DFT results

- Sc3HgS (space group Pnma): r2SCAN+rVV10 density 5.93 g/cm³, energy above competing phases 20 meV/atom, cohesive energy 4.42 eV/atom, states at Fermi level 0.62 per eV per atom
- Mo$_2$O$_{13}$P$_3$ (space group P2$_1$/c): r2SCAN+U density 2.90 g/cm³, energy above competing phases 1 meV/atom
- TaLiO$_2$ (space group P6$_3$/mmc): r²SCAN density 9.63 g/cm³, energy above competing phases -28 meV/atom, cohesive energy 6.39 eV/atom
- IrGeAs (space group P2$_1$/c): r²SCAN density 11.03 g/cm³, energy above competing phases 6 meV/atom, cohesive energy 5.03 eV/atom, states at Fermi level 0.03 per eV per atom
- ordered Mg$_{0.2}$Hg$_{0.8}$Te (space group I$\bar{4}$m2): r²SCAN density 6.94 g/cm³, energy above competing phases 6 meV/atom, cohesive energy 1.85 eV/atom
- Zn$_2$BaSi$_2$O$_7$ (space group Cmcm): r²SCAN density 4.30 g/cm³, energy above competing phases -3 meV/atom, cohesive energy 5.51 eV/atom
- A15 Ta$_3$Sb: r2SCAN+rVV10 density 15.22 g/cm³, energy above competing phases -19 meV/atom, cohesive energy 7.14 eV/atom, states at Fermi level 0.29 per eV per atom
- Al$_5$Fe$_6$Mn (space group Cmmm): r²SCAN density 5.77 g/cm³, energy above competing phases 108 meV/atom, cohesive energy 4.24 eV/atom, states at Fermi level 0.62 per eV per atom
- boron nitride (space group P6$_3$/mmc): r2SCAN+rVV10 density 2.17 g/cm³, energy above competing phases 14 meV/atom, cohesive energy 6.94 eV/atom [measured: density 2.25 g/cm³ (graphite-like, crystal specific gravity), cohesive energy 6.6 eV per atom (hexagonal)]
- Ir3Zn5 (space group Cmmm): r²SCAN density 13.73 g/cm³, energy above competing phases 49 meV/atom, cohesive energy 3.82 eV/atom, states at Fermi level 0.35 per eV per atom
- nickel(II) perchlorate (space group R$\bar{3}$): rev-vdW-DF2 density 3.01 g/cm³, energy above competing phases 281 meV/atom
- CdAg$_2$GeTe$_2$Se$_2$ (space group C2): r2SCAN+rVV10 density 5.92 g/cm³, energy above competing phases 34 meV/atom, cohesive energy 3.01 eV/atom
- 1T-palladium disulfide (space group P$\bar{3}$m1): r²SCAN density 4.77 g/cm³, energy above competing phases 109 meV/atom, cohesive energy 3.57 eV/atom [measured: PdS2 (phase not stated): density 4.92 g/cm³ (phase prepared at 63 kbar, 1450 C, pycnometry)]
- Rb$_2$Mn$_2$C$_{12}$O$_{12}$·2H$_2$O (space group P2$_1$/c): r²SCAN density 2.79 g/cm³, energy above competing phases 119 meV/atom, cohesive energy 5.48 eV/atom
- Zr3PbC (space group Cmcm): r2SCAN+rVV10 density 8.47 g/cm³, energy above competing phases -37 meV/atom, cohesive energy 6.45 eV/atom, states at Fermi level 0.45 per eV per atom
- ordered Hf$_{0.8}$Zr$_{0.2}$N (space group I4/m): r²SCAN density 12.44 g/cm³, energy above competing phases 43 meV/atom, cohesive energy 7.40 eV/atom, states at Fermi level 0.30 per eV per atom
- Tl$_2$AuLa (space group I4/mmm): r2SCAN+rVV10 density 11.86 g/cm³, energy above competing phases 2 meV/atom, cohesive energy 3.74 eV/atom, states at Fermi level 0.53 per eV per atom
- ordered In$_{1.5}$Ga$_{0.5}$O$_3$ (space group Ia$\bar{3}$): r²SCAN density 6.91 g/cm³, energy above competing phases 39 meV/atom, cohesive energy 4.58 eV/atom
- NdCoC2 (space group Cc): r²SCAN density 7.31 g/cm³, energy above competing phases -88 meV/atom, states at Fermi level 0.19 per eV per atom
- LiGe$_3$SbTe$_5$ (space group R3m): r²SCAN density 5.82 g/cm³, cohesive energy 2.92 eV/atom
- Ga$_5$CuSe$_8$ (space group C2): r2SCAN+rVV10 density 5.31 g/cm³, energy above competing phases 0 meV/atom, cohesive energy 3.58 eV/atom
- AgN48W23 (space group C2): r²SCAN density 5.69 g/cm³, energy above competing phases 306 meV/atom, cohesive energy 5.92 eV/atom, states at Fermi level 0.16 per eV per atom
- ZnCd$_5$O$_6$ (space group C2/m): r²SCAN density 8.02 g/cm³, energy above competing phases 43 meV/atom, cohesive energy 3.27 eV/atom
- K5AuCl4 (space group C2/m): r2SCAN+rVV10 density 2.83 g/cm³, energy above competing phases 34 meV/atom, cohesive energy 3.22 eV/atom
- ZnTi$_3$O (space group Cmcm): r²SCAN density 5.58 g/cm³, energy above competing phases 0 meV/atom, cohesive energy 4.96 eV/atom, states at Fermi level 0.61 per eV per atom
- K2Cd(SeO4)2·2H2O (space group P-1): r²SCAN density 3.42 g/cm³, energy above competing phases -13 meV/atom, cohesive energy 3.63 eV/atom
- spinel cadmium gallium oxide (space group Fd$\bar{3}$m): r²SCAN density 6.57 g/cm³, energy above competing phases -12 meV/atom, cohesive energy 4.45 eV/atom [measured: density 6.62 g/cm³ (spinel, X-ray density)]
- SbAsSe3 (space group Pnma): r2SCAN+rVV10 density 5.46 g/cm³, energy above competing phases 25 meV/atom, cohesive energy 2.98 eV/atom
- Zn$_4$Ag$_8$Ca (space group I4/mmm): r²SCAN density 8.54 g/cm³, energy above competing phases -9 meV/atom, cohesive energy 2.52 eV/atom, states at Fermi level 0.33 per eV per atom
- Al$_3$ReY$_2$ (space group R$\bar{3}$m): r2SCAN+rVV10 density 6.40 g/cm³, energy above competing phases 49 meV/atom, cohesive energy 5.10 eV/atom, states at Fermi level 0.59 per eV per atom
- BiSrSbO$_6$ (space group P312): r²SCAN density 6.21 g/cm³, energy above competing phases 15 meV/atom, cohesive energy 4.41 eV/atom
- SnIn$_2$ZnO$_6$ (space group Ibca): r²SCAN density 6.83 g/cm³, energy above competing phases 29 meV/atom, cohesive energy 4.41 eV/atom